First-principles data

Formula, Space group, System, Method, Remark, Result
AuSbS2, Cm, -, r²SCAN+D3(BJ), -, formation energy -0.03 eV/atom
wolframite indium tantalate, P2/c, -, HISS+SOC, -, theoretical smallest direct gap 6.525 eV
trigonal YFe2S3, P-3m1, -, DFT (PBEsol), not the ground state; without LO-TO splitting, highest zone-center phonon frequency 312 cm-1
trigonal ScGaN2, P3m1, -1.5% uniaxial strain along [1-100], r2SCAN meta-GGA, -, mean transverse strain 0.508 %